Calculated properties

With DFT-PBEsol, we obtain for Sn$_3$Ge$_2$ (Imm2) a ΔH$_f$ of 0.05 eV atom⁻¹.
With DFT-PBEsol, we obtain for HgCd3S2Te2 (P3m1) a cell volume per atom of 29.3 Å³ per atom.